{"formula": "triclinic CuWO4", "sg": "P-1", "case": "(110) surface, 6.9 Å film", "xc": "PET-OMat-S (machine-learned potential)", "remark": "not the ground state", "γ_surf [J m-2]": 0.79}
{"formula": "Cu8GaAl2", "sg": "P-1", "case": "(100) surface, 7.1 Å film", "xc": "PET-MAD-S 1.6 (machine-learned potential)", "γ_surf [J m-2]": 1.77}
{"formula": "Ga₂Ni₄ZrLa", "sg": "P-6m2", "xc": "r2SCAN meta-GGA", "average DOS within approximately ±0.4 eV of the Fermi level [states/eV per atom]": 0.658}
{"formula": "YCs₃F₆", "sg": "P-1", "case": "neutral Kr interstitial, 30 atoms per supercell", "xc": "DFT (PBEsol)", "calculated widest DOS gap near the Fermi level EF [eV]": 6.241, "calculated E_LUMO − E_HOMO [eV]": 6.241}
{"formula": "ordered CaSe₀.₈Te₀.₂", "sg": "I4/m", "case": "neutral Ca vacancy (next to 4 Se and 2 Te), 30-atom supercell, referenced to the pure elements", "xc": "HSE06 hybrid DFT", "remark": "doubtful: it includes the strain energy of another functional's geometry", "ΔEf [eV]": 7.03}
{"formula": "Pt₃Se₄Te₂", "case": "neutral Te vacancy (site 2 of 2) in a sheet, 27-atom supercell, referenced to the pure elements", "xc": "DFT-LDA", "remark": "doubtful: it includes the strain energy of another functional's geometry", "ΔEf [eV]": 2.12}
{"formula": "Al₃Co₂Ir", "sg": "P4/mmm", "xc": "optB88-vdW", "average DOS within approximately ±0.4 eV of the Fermi level [states/eV per atom]": 0.375, "DOS spin polarization near EF [%]": 10.53, "largest atomic spin magnetic moment [μ_B]": 0.157}
{"formula": "Mo₆NbTaTi", "sg": "Fmm2", "xc": "r2SCAN meta-GGA", "lattice parameter a [angstrom]": 4.577, "unit-cell parameter b [angstrom]": 13.33, "unit-cell parameter c [angstrom]": 9.515, "calculated density [g/cc]": 10.27, "mean nearest-neighbor separation [angstrom]": 2.696, "separation of the closest pair of atoms [angstrom]": 2.665}
{"formula": "Ni₂Co₄Ru", "sg": "I4mm", "case": "(100) face, thickness t = 5.0 Å", "xc": "DFT (PBEsol)", "remark": "doubtful: the cells may differ in a second way, such as a distortion that only some of them made, so their differences needn't come from the stated change", "γ_surf [J m-2]": 2.77}
{"formula": "Ag₃Pd₂Mg₃", "sg": "P-62m", "case": "(10-10) face, thickness t = 6.3 Å", "xc": "PET-OMat-S (machine-learned potential)", "γ_surf [J m-2]": 1.10}
{"formula": "Bi₃SnAu₃", "sg": "R-3", "case": "(0001) face, thickness t = 11.3 Å", "xc": "DFT-LDA", "work function [eV]": 4.58}
{"formula": "Bi₂SnCd", "sg": "I-42d", "case": "(110) face, thickness t = 7.1 Å", "xc": "DFT (PBEsol)", "γ_surf [J m-2]": 0.34}
{"formula": "ScPd2AgGa2", "sg": "P-3m1", "xc": "MACE-MPA-0 (machine-learned potential)", "softest optical mode frequency at q = 0 (negative if unstable) [cm-1]": 65.53}
{"formula": "RuZr₆TeSe", "sg": "P-6", "xc": "HSE06 hybrid DFT", "formation enthalpy [eV per atom]": -0.77}
{"formula": "MnLiPO₅", "sg": "P-1", "case": "neutral Mn vacancy (site 2 of 2), 32 atoms per supercell", "xc": "AM05+U", "remark": "doubtful: a reported test of magnetic order or of stability may not show what is said of it", "net magnetic moment of the simulation cell (spin only) [μ_B]": 1}
{"formula": "InB3N4", "sg": "P3m1", "case": "(11-20) surface, 6.9 Å film", "xc": "HSE12s", "remark": "doubtful: this k-mesh is coarse for a metal", "E_vac − E_VBM [eV]": 5.37}
{"formula": "MoW₂Ta", "sg": "F-43m", "case": "neutral Mo vacancy, 32-atom supercell, referenced to the pure elements", "xc": "r2SCAN+D3(BJ)+SOC", "ΔEf [eV]": 4.14}
{"formula": "Cu₂Ni₃Co", "case": "(0001)-oriented film, ≈12 Å thick, Ni → Pt substitution at the outermost Ni sites", "xc": "DFT (PBEsol)", "work function [eV]": 5.58}
{"formula": "ReO3-type TiF₃", "xc": "BLYP", "average DOS within approximately ±0.4 eV of the Fermi level [states/eV per atom]": 0.559, "DOS spin polarization near EF [%]": 92.58, "largest atomic spin magnetic moment [μ_B]": 0.900}
{"formula": "BiLaBa", "sg": "I4/mmm", "case": "neutral La self-interstitial, 30 atoms per supercell", "xc": "DFT (PBEsol)", "average DOS within approximately ±0.4 eV of the Fermi level [states/eV per atom]": 1.083}
{"formula": "K2SnSe3", "sg": "P-1", "case": "neutral Se interstitial, 36-atom cell", "xc": "HSE06 hybrid DFT", "calculated widest DOS gap near the Fermi level EF [eV]": 2.317, "calculated E_LUMO − E_HOMO [eV]": 2.317}
{"formula": "Mg3RhAg2", "sg": "P-3m1", "case": "(10-10) surface, 11.8 Å film", "xc": "HISS", "remark": "doubtful: it includes the strain energy of another functional's geometry", "γ_surf [J m-2]": 1.26}
{"formula": "NiRb₂Cl₅", "sg": "I4mm", "xc": "r2SCAN meta-GGA", "net magnetic moment μ [Bohr magnetons per atom]": 0.12}
{"formula": "Nb₂YB₆", "sg": "P6/mmm", "case": "(10-10) face, thickness t = 14.1 Å", "xc": "HSE06 hybrid DFT", "average DOS within approximately ±0.2 eV of the Fermi level [states/eV per atom]": 0.171}
{"formula": "Al₂InAs₃", "sg": "Cc", "case": "(010) face, thickness t = 12.3 Å", "xc": "HSE06 hybrid DFT", "mean nearest-neighbor separation [angstrom]": 2.472, "height difference between the highest and lowest nuclei in the film [angstrom]": 10.71, "separation of the closest pair of atoms [angstrom]": 2.413}
{"formula": "MnTe₂S₆", "sg": "C2/m", "case": "two-dimensional structure, 1L nanosheet", "xc": "rVV10", "formation enthalpy [eV per atom]": -0.14}
{"formula": "Fe₄LaSr₃O₁₂", "sg": "Im-3m", "case": "neutral Sr vacancy, 40 atoms per supercell", "xc": "HSE06 hybrid DFT", "average DOS within approximately ±0.4 eV of the Fermi level [states/eV per atom]": 0.077, "largest atomic spin magnetic moment [μ_B]": 3.641}
{"formula": "CoTiSi₄", "sg": "R-3m", "case": "(11-20) face, thickness t = 3.6 Å", "xc": "HSEsol", "average DOS within approximately ±0.2 eV of the Fermi level [states/eV per atom]": 0.333}
{"formula": "InNb₃", "sg": "P4/mmm", "case": "neutral In vacancy, 32 atoms per supercell", "xc": "SOGGA", "average DOS within approximately ±0.4 eV of the Fermi level [states/eV per atom]": 0.714}
{"formula": "ordered Hf₁.₅Zr₀.₅NbN₃", "sg": "P-6m2", "case": "neutral Hf vacancy (site 2 of 2), 48 atoms per supercell", "xc": "r2SCAN+SOC", "average DOS within approximately ±0.4 eV of the Fermi level [states/eV per atom]": 0.331}
{"formula": "Pt₅Co", "sg": "P4/mmm", "case": "(110) face, thickness t = 7.7 Å", "xc": "HSE06 hybrid DFT", "calculated electronic band gap [eV]": 0.00}
{"formula": "Y2PdGe2", "sg": "P4/mbm", "xc": "HSE06 hybrid DFT", "average DOS within approximately ±0.2 eV of the Fermi level [states/eV per atom]": 0.464}